Calculated properties

At the PW6B95-D3(BJ)//ωB97X-D3(BJ) level, the gas-phase reaction Hf(CH3)2Cp2 + SiH(NH2)3 → HfH(CH3)2Cp + Si(NH2)3(cyclo[CHCHCHCHCH]) (second reactant: a molecular model of a hydride on nitride; surface modeled: silicon nitride) (remark: not checked against measurements) shows an enthalpy of reaction at 298 K of 190.0 kJ mol⁻¹.

According to PBE0-D3(BJ)//ωB97X-D3(BJ), the gas-phase silylation reaction AlF3 + Si2Cl6 → Al(SiCl3)F2 + SiCl3F (remark: not checked against measurements) has an enthalpy of reaction at 298 K of 29.8 kJ mol⁻¹.

At the ωB97M-V//ωB97X-D3(BJ) level, the gas-phase protolysis Sc(acac)3 + CH3OH → Sc(CH3O)(acac)2 + Hacac (Hacac: acetylacetone (enol), acac: acetylacetonate) (remark: this method missed its lab check on transition metals' reaction enthalpies) shows an enthalpy of reaction at 298 K of 76.8 kJ mol⁻¹, a molar Gibbs energy change on reaction at 100 °C and a pressure of 1 bar of 63.8 kJ mol⁻¹, a molar Gibbs energy change on reaction at 200 °C and a pressure of 1 bar of 60.8 kJ mol⁻¹, a molar Gibbs energy change on reaction at 300 °C and a pressure of 1 bar of 58.0 kJ mol⁻¹ and a molar Gibbs energy change on reaction at 400 °C and a pressure of 1 bar of 55.4 kJ mol⁻¹.

According to r²SCAN-D4//ωB97X-D3(BJ), the gas-phase ligand exchange Mo((CH3)3CN)2(N(CH3)2)2 + AlH3 → MoH((CH3)3CN)2(N(CH3)2) + AlH2(N(CH3)2) (remark: not checked against measurements) has an enthalpy of reaction at 298 K of -40.8 kJ mol⁻¹.

At the PW6B95-D3(BJ)//ωB97X-D3(BJ) level, the gas-phase conversion of MoBr4 to Mo(CH3O)Br3 via protonolysis by CH3OH with release of HBr (remark: the same calculation in ωB97M-V missed its lab check on transition metals' reaction enthalpies) shows an enthalpy of reaction at 298 K of 25.5 kJ mol⁻¹.

At the PBE0-D3(BJ)//ωB97X-D3(BJ) level, the gas-phase ligand exchange Rh(CH3)2Cl + Al(CH3)3 → Rh(CH3)3 + Al(CH3)2Cl (remark: not checked against measurements) shows an enthalpy of reaction at 298 K of -91.6 kJ mol⁻¹.

According to PBE0-D3(BJ)//ωB97X-D3(BJ), the gas-phase conversion of Ta(CH3O)2(NH2)3 to Ta(CH3O)(NH2)4 via protonolysis by NH3 with release of CH3OH (remark: the same calculation in ωB97M-V missed its lab check on transition metals' reaction enthalpies) has an enthalpy of reaction at 298 K of 82.2 kJ mol⁻¹.

At the r²SCAN-D4//ωB97X-D3(BJ) level, the gas-phase abstraction Cu(P(CH3)3)(acac) + O → Cu(P(CH2)(CH3)2)(acac) + OH (acac: acetylacetonate) (remark: the same calculation in ωB97M-V missed its lab check on transition metals' reaction enthalpies) shows an enthalpy of reaction at 298 K of -47.2 kJ mol⁻¹.

According to PW6B95-D3(BJ)//ωB97X-D3(BJ), the vapor-phase conversion of NiHCl and BH3 into NiH2 and BH2Cl by exchange of ligands (remark: not checked against measurements; a ground state's spin is unsure) has an enthalpy of reaction at 298 K of 49.1 kJ mol⁻¹.

At the CCSD(T)//ωB97X-D3(BJ) level, the gas-phase insertion RhCl(CO)2 + GeH2 → Rh(GeH2Cl)(CO)2 (remark: the same calculation in ωB97M-V missed its lab check on transition metals' reaction enthalpies; the bond is only partly broken in the product) shows an enthalpy of reaction at 298 K of -253.3 kJ mol⁻¹.

According to PBE0-D3(BJ)//ωB97X-D3(BJ), the gas-phase conversion of GeH(NH2)3 to Ge(NH2)4 via protonolysis by NH3 with release of H2 has an enthalpy of reaction at 298 K of -14.2 kJ mol⁻¹.

At the CCSD(T)//ωB97X-D3(BJ) level, the vapor-phase conversion of W(CH3)6 and GeH4 into WH(CH3)5 and GeH3CH3 by exchange of ligands (remark: not checked against measurements) shows an enthalpy of reaction at 298 K of -29.6 kJ mol⁻¹.

At the PW6B95-D3(BJ)//ωB97X-D3(BJ) level, the abstraction reaction B(CH3)3 + Br → B(CH2)(CH3)2 + HBr in the gas phase shows an enthalpy of reaction at 298 K of 37.0 kJ mol⁻¹.

According to PW6B95-D3(BJ)//ωB97X-D3(BJ), the vapor-phase conversion of RuO(CH3)2F2 and Al(CH3)3 into RuO(CH3)3F and Al(CH3)2F by exchange of ligands (remark: not checked against measurements) has an enthalpy of reaction at 298 K of -163.0 kJ mol⁻¹.

At the CCSD(T)//ωB97X-D3(BJ) level, the gas-phase ligand exchange Ni(CH2CHCH2)Cp + SiF4 → NiCpF + SiF3CH2CHCH2 (remark: not checked against measurements; a large T1 diagnostic) shows an enthalpy of reaction at 298 K of 183.8 kJ mol⁻¹.

According to r²SCAN-D4//ωB97X-D3(BJ), the gas-phase protolysis Pt(CH3)2(cod) + CH3CH(CH3)OH → Pt(CH3CH(CH3)O)(CH3)(cod) + CH4 (cod: 1,5-cyclooctadiene) (remark: the same calculation in ωB97M-V missed its lab check on transition metals' reaction enthalpies) has an enthalpy of reaction at 298 K of -40.1 kJ mol⁻¹.

According to ωB97M-V//ωB97X-D3(BJ), RhH(PF3)3 + Si2H6 → RhH(SiH3)2(PF3)3 (gas phase, oxidative addition) (remark: this method missed its lab check on transition metals' reaction enthalpies) has an enthalpy of reaction at 298 K of -139.2 kJ mol⁻¹, a molar Gibbs energy change on reaction at 100 °C and a pressure of 1 bar of -67.6 kJ mol⁻¹, a molar Gibbs energy change on reaction at 200 °C and a pressure of 1 bar of -48.1 kJ mol⁻¹, a molar Gibbs energy change on reaction at 300 °C and a pressure of 1 bar of -28.8 kJ mol⁻¹ and a molar Gibbs energy change on reaction at 400 °C and a pressure of 1 bar of -9.6 kJ mol⁻¹.

At the r²SCAN-D4//ωB97X-D3(BJ) level, the gas-phase ligand exchange WH2Cl3 + AlH3 → WH3Cl2 + AlH2Cl (remark: not checked against measurements; a structure keeps a stray imaginary mode; strong spin-orbit coupling is left out) shows an enthalpy of reaction at 298 K of -55.5 kJ mol⁻¹.

At the CCSD(T)//ωB97X-D3(BJ) level, the gas-phase conversion of WO(NH2)2Cl2 to WO(NH2)3Cl via protonolysis by NH3 with release of HCl (remark: the same calculation in ωB97M-V missed its lab check on transition metals' reaction enthalpies) shows an enthalpy of reaction at 298 K of 25.6 kJ mol⁻¹.

According to PBE0-D3(BJ)//ωB97X-D3(BJ), the gas-phase addition WO2Cl2 + SiH3N(CH3)2 → WO(N(CH3)2)(SiH3O)Cl2 (remark: not checked against measurements) has an enthalpy of reaction at 298 K of -109.2 kJ mol⁻¹.

According to ωB97M-V//ωB97X-D3(BJ), the gas-phase conversion of AlCl2F to AlCl3 via protonolysis by HCl with release of HF has an enthalpy of reaction at 298 K of 25.4 kJ mol⁻¹, a molar Gibbs energy change on reaction at 100 °C and a pressure of 1 bar of 29.4 kJ mol⁻¹, a molar Gibbs energy change on reaction at 200 °C and a pressure of 1 bar of 30.5 kJ mol⁻¹, a molar Gibbs energy change on reaction at 300 °C and a pressure of 1 bar of 31.5 kJ mol⁻¹ and a molar Gibbs energy change on reaction at 400 °C and a pressure of 1 bar of 32.6 kJ mol⁻¹.

According to PW6B95-D3(BJ)//ωB97X-D3(BJ), the vapor-phase conversion of WO2Cl2 and Al(C2H5)3 into WO2(C2H5)Cl and Al(C2H5)2Cl by exchange of ligands (remark: not checked against measurements) has an enthalpy of reaction at 298 K of -66.1 kJ mol⁻¹.

At the PW6B95-D3(BJ)//ωB97X-D3(BJ) level, the isolated-molecule (gas-phase) reaction Al(CH3CH(CH3)O)(CH3)2 + CH3OH → Al(CH3O)(CH3)2 + CH3CH(CH3)OH shows an enthalpy of reaction at 298 K of 0.9 kJ mol⁻¹.

At the PBE0-D3(BJ)//ωB97X-D3(BJ) level, the vapor-phase conversion of TiF4 and SiCl(CH3)3 into TiClF3 and SiF(CH3)3 by exchange of ligands (remark: not checked against measurements) shows an enthalpy of reaction at 298 K of -8.5 kJ mol⁻¹.

According to r²SCAN-D4//ωB97X-D3(BJ), the vapor-phase conversion of SnCl2 and SiF4 into SnClF and SiClF3 by exchange of ligands (remark: not checked against measurements) has an enthalpy of reaction at 298 K of 74.9 kJ mol⁻¹.

At the r²SCAN-D4//ωB97X-D3(BJ) level, the gas-phase conversion of Sn(CH3)3I to Sn(CH3)2I2 via protonolysis by HI with release of CH4 shows an enthalpy of reaction at 298 K of -133.6 kJ mol⁻¹.

According to PBE0-D3(BJ)//ωB97X-D3(BJ), the gas-phase protolysis VCl4 + CH3OH → V(CH3O)Cl3 + HCl (remark: the same calculation in ωB97M-V missed its lab check on transition metals' reaction enthalpies) has an enthalpy of reaction at 298 K of -18.5 kJ mol⁻¹.

According to ωB97M-V//ωB97X-D3(BJ), the gas-phase conversion of YCl3 to Y(CH3O)Cl2 via protonolysis by CH3OH with release of HCl (remark: this method missed its lab check on transition metals' reaction enthalpies) has an enthalpy of reaction at 298 K of 28.7 kJ mol⁻¹, a molar Gibbs energy change on reaction at 100 °C and a pressure of 1 bar of 29.2 kJ mol⁻¹, a molar Gibbs energy change on reaction at 200 °C and a pressure of 1 bar of 29.7 kJ mol⁻¹, a molar Gibbs energy change on reaction at 300 °C and a pressure of 1 bar of 30.1 kJ mol⁻¹ and a molar Gibbs energy change on reaction at 400 °C and a pressure of 1 bar of 30.4 kJ mol⁻¹.

At the r²SCAN-D4//ωB97X-D3(BJ) level, the gas-phase reaction Si(CH3)2(N(CH3)2)2 + Si(OH)3(Si(OH)3) → Si(CH3)2(N(CH3)2)(Si(OH)3) + Si(OH)3(N(CH3)2) (second reactant: a molecular model of an oxygen vacancy, which is an Si-Si bond; surface modeled: silica) (remark: not checked against measurements) shows an enthalpy of reaction at 298 K of -7.0 kJ mol⁻¹.

At the PBE0-D3(BJ)//ωB97X-D3(BJ) level, the gas-phase ligand exchange Rh(CH3)Cl2 + Al(CH3)3 → Rh(CH3)2Cl + Al(CH3)2Cl (remark: not checked against measurements) shows an enthalpy of reaction at 298 K of -103.3 kJ mol⁻¹.

At the ωB97M-V//ωB97X-D3(BJ) level, the vapor-phase conversion of TaF5 and Ga(CH3)3 into Ta(CH3)F4 and Ga(CH3)2F by exchange of ligands (remark: not checked against measurements) shows an enthalpy of reaction at 298 K of 34.0 kJ mol⁻¹, a molar Gibbs energy change on reaction at 100 °C and a pressure of 1 bar of 26.2 kJ mol⁻¹, a molar Gibbs energy change on reaction at 200 °C and a pressure of 1 bar of 24.1 kJ mol⁻¹, a molar Gibbs energy change on reaction at 300 °C and a pressure of 1 bar of 21.9 kJ mol⁻¹ and a molar Gibbs energy change on reaction at 400 °C and a pressure of 1 bar of 19.8 kJ mol⁻¹.

According to CCSD(T)//ωB97X-D3(BJ), the homogeneous gas reaction SiH2I2 + CF3 → SiHI2 + CHF3 (abstraction route) has an enthalpy of reaction at 298 K of -81.0 kJ mol⁻¹.